First-principles data

HfTaSeS3 (Pm) by r²SCAN+rVV10 => DOS near E_F (about ±0.4 eV) 0.357 states/eV per atom
PbThI6 (P-31c), chlorine incorporated on the iodine sublattice, 1/24 substitution by vdW-DF2 (remark: doubtful: it includes the strain energy of another functional's geometry) => substitution energy E_sub -0.90 eV